Formula & Symmetry & System & Theory & Result \\
\hline
indium(III) telluride & I4$_1$md, no. 109 & tin incorporated on the indium sublattice, in the growth that favours it most & r2SCAN+rVV10 with HSE06 band edges & E$_f$(q = +1, E$_F$ = E$_{VBM}$) -0.10 eV; E$_f$(q = 0, E$_F$ = E$_{VBM}$) 0.76 eV; E$_f$(q = -1, E$_F$ = E$_{VBM}$) 1.81 eV \\
Al$_2$TeSe$_2$ & I4$_1$md, no. 109 & chromium incorporated on the aluminum sublattice, in the growth that favours it most & r2SCAN+rVV10 with HSE06 band edges & E$_f$(q = +1, E$_F$ = E$_{VBM}$) 1.09 eV; E$_f$(q = 0, E$_F$ = E$_{VBM}$) 1.41 eV; E$_f$(q = -1, E$_F$ = E$_{VBM}$) 2.78 eV; E$_f$(q = -2, E$_F$ = E$_{VBM}$) 5.49 eV; E$_f$(q = -3, E$_F$ = E$_{VBM}$) 8.93 eV \\
Al$_2$MgSiN$_4$ & I$\bar{4}$2m, no. 121 & phosphorus incorporated on the silicon sublattice, in the growth that favours it most & r2SCAN with HSE06 band edges & E$_f$(q = +1, E$_F$ = E$_{VBM}$) -3.03 eV; E$_f$(q = 0, E$_F$ = E$_{VBM}$) 1.37 eV \\
hafnium disulfide & R$\bar{3}$m, no. 166 & niobium incorporated on the hafnium sublattice, in the growth that favours it most & r2SCAN+rVV10 with HSE06 band edges & E$_f$(q = +1, E$_F$ = E$_{VBM}$) -0.29 eV; E$_f$(q = 0, E$_F$ = E$_{VBM}$) 0.76 eV; E$_f$(q = -1, E$_F$ = E$_{VBM}$) 2.36 eV; E$_f$(q = -2, E$_F$ = E$_{VBM}$) 4.28 eV \\